When Te on Si's site next to interstitial O in diamond cubic Si (space group Fd-3m) (charge 0, Cs symmetry, local vibrational mode: the highest of 2, an asymmetric Si-O-Si stretch) is calculated with r²SCAN (remark: a nearby empty level may soften the modes too much), the harmonic vibrational wavenumber is 1127 cm^-1, the harmonic frequency calculated in the 64-atom host supercell with one k-point is 1114 cm^-1 and the harmonic vibrational frequency with ¹⁸O substituted for ¹⁶O at the defect O atom is 1075 cm^-1.
When C on Si's site next to interstitial O in α-quartz SiO2 (space group P3221) (charge +1, C1 symmetry, local vibrational mode: the 2nd highest of 2) is calculated with HSE06 at r²SCAN's lattice (remark: its lab check passed, but had no case like this), the harmonic vibrational wavenumber is 1533 cm^-1.
When C on N's site next to Ge on Si's site in β-Si3N4 (space group P63/m) (charge -1, C1 symmetry, local vibrational mode: the only one) is calculated with r²SCAN, the harmonic vibrational wavenumber is 1196 cm^-1 and the harmonic LVM frequency (defect carbon as ¹³C instead of ¹²C) is 1161 cm^-1.
We ran RPBE at r²SCAN's lattice on W$_\text{In}$-O$_\text{i}$ in InGaZnO$_4$ (IGZO) (space group P2/m) (Ga and Zn ordered in rows, charge +3, C1 symmetry, local vibrational mode: the only one found about its light atoms, mainly a stretch of O-O) (remark: its lab check passed, but had no case like this; further local modes may be missing) and found that its harmonic vibrational wavenumber is 953 cm^-1.
We ran r²SCAN+rVV10 on a gain peak (mostly the rock of CH3 bonded to N) in the infrared difference spectrum (after less before, reacting groups only, field normal to the surface, 20 cm-1 line width) of the step O-H* + SiMe2(NMe2)2 → O-SiMe2(NMe2)* + HNMe2 on hydroxylated alpha-Al$_2$O$_3$ (0001) carrying 15.3 × 10¹⁴ bridging OH/cm² (cell covering 1.4 square nanometres) (remark: such values missed their lab check in r2SCAN+rVV10; the product may have lower forms) and found that its ω$_{harm}$ is 1293 cm^-1.
When Vac$_\text{Hf}$-H$_\text{i}$ in monoclinic hafnia (charge -3, C1 symmetry, local vibrational mode: the highest of 2, mainly a stretch of O-H) is calculated with r²SCAN (remark: rough, as the stretch pulls hard on its neighbours), the harmonic vibrational wavenumber is 3314 cm^-1, the harmonic wavenumber with deuterium substituted for the hydrogen atom of the defect is 2417 cm^-1 and the ¹⁸O-labelled mode wavenumber in the harmonic approximation (label replacing one ¹⁶O at 0.99 Å from the H of the defect) is 3302 cm^-1.
When C on Si's site in 4H-SiC (space group P63mc) (4H polytype, charge 0, C3v symmetry, local vibrational mode: the highest of 3, mostly of atoms other than the defect's C, in a phonon gap) is calculated with HSE06 at r²SCAN's lattice (remark: its lab check passed, but had no case like this), the harmonic vibrational wavenumber is 734 cm^-1.
We ran PBEsol at r²SCAN's lattice on H$_\text{i}$-O$_\text{i}$ in bixbyite indium(III) oxide (charge -1, C3 symmetry, local vibrational mode: the 3rd highest of 5, 2-fold degenerate) (remark: its lab check passed, but had no case like this) and found that its harmonic vibrational wavenumber is 695 cm^-1.
When the band of the Mo-Cl stretch of Cl bonded to Mo (mixed with the skeletal bend at Mo bonded to Cl and three O; one mode per cell) at the reacting site after the step O-H* + MoO2Cl2 → O-MoO2Cl* + HCl on germanium (100)-(2×1) surface with one OH group and one hydrogen atom per dimer and the groups lined up on one side of the row (cell covering 1.3 square nanometres) is calculated with rev-vdW-DF2 (remark: the product may have lower forms), the ω$_{harm}$ is 404 cm^-1.
When a vacancy of Hf next to interstitial H in HfZrO4 (space group Pc) (polar orthorhombic phase, Hf and Zr in alternate (001) planes, charge -3, C1 symmetry, local vibrational mode: the 2nd highest of 2, a bend or wag of H across its bond to O) is calculated with PBEsol at r²SCAN's lattice, the harmonic vibrational wavenumber is 811 cm^-1.
We ran PBEsol at r²SCAN's lattice on interstitial O in wurtzite GaN (space group P63mc) (charge 0, Cs symmetry, local vibrational mode: the 2nd highest of 3, in a phonon gap) (remark: its lab check passed, but had no case like this) and found that its harmonic vibrational wavenumber is 430 cm^-1.